binary-encounter-Bethe (BEB) theory on G0W0 levels//ωB97X-D3(BJ) predicts that gaseous SnF4(OMe2) (name: (dimethyl ether)tetrafluorotin) (remark: not checked against measurements) has an electron-impact ionization rate coefficient (Maxwellian electrons, kT = 2 eV) of 6.1e-17 m³/s, an electron-impact ionization rate coefficient (Maxwellian electrons, kT = 3 eV) of 9.2e-16 m³/s, an electron-impact ionization rate coefficient (Maxwellian electrons, kT = 5 eV) of 9.6e-15 m³/s and an electron-impact ionization rate coefficient (Maxwellian electrons, kT = 10 eV) of 7.1e-14 m³/s.

binary-encounter-Bethe (BEB) theory on Hartree-Fock orbitals with an ωB97M-V threshold predicts that gaseous Fe(CO)4(NMe3) (name: tetracarbonyl(trimethylamine)iron) (remark: not checked against measurements; its ionization threshold is unsure) has an electron-impact ionization rate coefficient (Maxwellian electrons, kT = 2 eV) of 7.4e-16 m³/s, an electron-impact ionization rate coefficient (Maxwellian electrons, kT = 3 eV) of 4.1e-15 m³/s, an electron-impact ionization rate coefficient (Maxwellian electrons, kT = 5 eV) of 2.3e-14 m³/s and an electron-impact ionization rate coefficient (Maxwellian electrons, kT = 10 eV) of 1.3e-13 m³/s.

binary-encounter-Bethe (BEB) theory on G0W0 levels//ωB97X-D3(BJ) gives gaseous SeS2 (name: selenium disulfide) (remark: not checked against measurements; spin-contaminated) an electron-impact ionization rate coefficient (Maxwellian electrons, kT = 2 eV) of 5.6e-16 m³/s, an electron-impact ionization rate coefficient (Maxwellian electrons, kT = 3 eV) of 4e-15 m³/s, an electron-impact ionization rate coefficient (Maxwellian electrons, kT = 5 eV) of 2.3e-14 m³/s and an electron-impact ionization rate coefficient (Maxwellian electrons, kT = 10 eV) of 1e-13 m³/s.

binary-encounter-Bethe (BEB) theory on Hartree-Fock orbitals with an ωB97M-V threshold gives gaseous NbF5(PMe3) (name: pentafluoro(trimethylphosphine)niobium) (remark: not checked against measurements) an electron-impact ionization rate coefficient (Maxwellian electrons, kT = 2 eV) of 1.5e-16 m³/s, an electron-impact ionization rate coefficient (Maxwellian electrons, kT = 3 eV) of 1.5e-15 m³/s, an electron-impact ionization rate coefficient (Maxwellian electrons, kT = 5 eV) of 1.3e-14 m³/s and an electron-impact ionization rate coefficient (Maxwellian electrons, kT = 10 eV) of 9e-14 m³/s.